DFT results

At the PBEsol on HSE06 geometries level, W on Hf's site next to a vacancy of Zr in HfZrO4 (Pc) (polar orthorhombic phase, Hf and Zr in alternate (001) planes, charge -3, spin 1/2, about C1 symmetry, nucleus: Zr with 7 O at 2.04 to 2.25 Å, 3.47 Å from the atom with the most spin) (remark: hardly checked against measurements for such a metal; the isotropic part lacks core polarization) shows a ⁹¹Zr dipolar hyperfine term T (A∥ = a_iso + 2T) of -0.67 MHz.

At the DD-PBE0 on HSE06 geometries level, Zr-site Au in baddeleyite (zirconia) (charge 0, spin 1/2, about C1 symmetry, nucleus: Zr with 7 O at 2.06 to 2.25 Å, 4.77 Å from the atom with the most spin) (remark: this charge is never the stable one; the isotropic part lacks core polarization) shows a ⁹¹Zr dipolar hyperfine term T (A∥ = a_iso + 2T) of -0.53 MHz.